DFT results

C12H12N2O2S2 in P-1 | r2SCAN+rVV10 | electron effective mass m* 28.00 m₀